Computed values

r2SCAN+rVV10 run on BiInS3 (P21/m) finished: G = 22 GPa, modulus of elasticity = 56 GPa
r2SCAN+rVV10 run on CdSbS2Cl (Pnma) finished: G = 20 GPa, modulus of elasticity = 52 GPa
r2SCAN+rVV10 run on Ta2 Te3 (C2/m) finished: G = 26 GPa, modulus of elasticity = 65 GPa
r2SCAN+rVV10 run on CuGa3P2Se2 (P-4m2) finished: G = 42 GPa, modulus of elasticity = 108 GPa
r2SCAN run on Fe8In2Si (C2/m) finished: G = 50 GPa, modulus of elasticity = 134 GPa
r2SCAN run on Fe1 Ir7 (Fm-3m) finished: G = 210 GPa, modulus of elasticity = 525 GPa
r2SCAN+U run on Ca2 O3 V1 (P-3m1) finished: G = 93 GPa, modulus of elasticity = 227 GPa
r2SCAN run on KSi3As3 (Pbam) finished: G = 21 GPa, modulus of elasticity = 51 GPa
r2SCAN run on In1 Sc2 Se1 (P63/mmc) finished: G = 43 GPa, modulus of elasticity = 107 GPa
r2SCAN run on Al1 Ga1 O3 (R32) finished: G = 129 GPa, modulus of elasticity = 330 GPa
r2SCAN+U run on alpha-Fe2O3 (R-3c) finished: G = 93 GPa, modulus of elasticity = 243 GPa [measured: shear modulus 91 GPa, Young's modulus 275 GPa (hematite)]
r2SCAN+rVV10 run on Bi2 La2 Rh3 (I213) finished: G = 29 GPa, modulus of elasticity = 77 GPa
r2SCAN run on Ga1 O4 Ru1 (P21/c) finished: G = 97 GPa, modulus of elasticity = 256 GPa
r2SCAN run on TiNi4Zn3 (Pmma) finished: G = 66 GPa, modulus of elasticity = 175 GPa
r2SCAN run on Cd1 Cu2 Ge1 Se1 Te3 (Cm) finished: G = 23 GPa, modulus of elasticity = 61 GPa
r2SCAN+U run on Fe5 O13 P3 (P21/m) finished: G = 36 GPa, modulus of elasticity = 96 GPa
r2SCAN run on Ni1 S6 Ti3 (R-3) finished: G = 52 GPa, modulus of elasticity = 123 GPa
r2SCAN run on Nd1 Sc1 Si1 (I4/mmm) finished: G = 49 GPa, modulus of elasticity = 120 GPa
r2SCAN run on B6 Cr2 Th1 (Immm) finished: G = 223 GPa, modulus of elasticity = 517 GPa
r2SCAN+rVV10 run on TiFeCoAl (F-43m) finished: G = 152 GPa, modulus of elasticity = 368 GPa
r2SCAN+rVV10 run on Ca1 Ge4 O9 (C2) finished: G = 55 GPa, modulus of elasticity = 144 GPa
r2SCAN run on Ba1 Mg1 O8 Si2 Sr2 (P-3m1) finished: G = 70 GPa, modulus of elasticity = 173 GPa
r2SCAN run on MnPd7Ge2 (I4/mmm) finished: G = 51 GPa, modulus of elasticity = 139 GPa
r2SCAN+rVV10 run on Ga4Sb3As (I-42m) finished: G = 37 GPa, modulus of elasticity = 93 GPa
r2SCAN+rVV10 run on Ag2 Ge1 Mg1 Te4 (I-4) finished: G = 13 GPa, modulus of elasticity = 36 GPa
r2SCAN run on Ge4 Hf3 Pd4 (Immm) finished: G = 71 GPa, modulus of elasticity = 187 GPa
r2SCAN run on Au1 Cu1 S1 (Cmcm) finished: G = 11 GPa, modulus of elasticity = 32 GPa
r2SCAN run on Ag2 La1 Zn3 (P6/mmm) finished: G = 37 GPa, modulus of elasticity = 97 GPa
r2SCAN run on Mn3ZnC (Pm-3m) finished: G = 92 GPa, modulus of elasticity = 221 GPa
r2SCAN run on Al6 O12 W1 (R-3) finished: G = 124 GPa, modulus of elasticity = 317 GPa
r2SCAN run on Nb1 Si1 Zr1 (Pnma) finished: G = 92 GPa, modulus of elasticity = 233 GPa
r2SCAN run on Co1 Ir1 O6 Sr3 (R-3c) finished: G = 45 GPa, modulus of elasticity = 121 GPa